We ran r2SCAN on LaPdSb in F-43m and found that its mean electron effective mass is 0.49 m_e.